ωB97M-V//ωB97X-D3(BJ) gives the gas-phase dissociation GeH2FCl⁺ → GeH2Cl + F⁺ (remark: not checked against measurements) a 0 K dissociation energy of 11.31 eV.
PBEsol ΔSCF on r²SCAN+rVV10 geometries predicts that a C atom (in C2H5Al; bonded to 3 H and C) of the adsorbed product of the step N-H* + N-AlEt2* → (N)2AlEt* + C2H6 (earlier: AlEt3 monomer binds at N-H and loses Et as C2H6) on AlN(10-10) fully covered with Al-NH2 and N-H groups (one NH2 per top Al, one H per top N) (coverage 1.08 per nm²) (remark: not checked against measurements; the product may have lower forms) has a C 1s binding energy shift relative to C bonded to 3 H and C in gas-phase AlEt3 of -1.32 eV.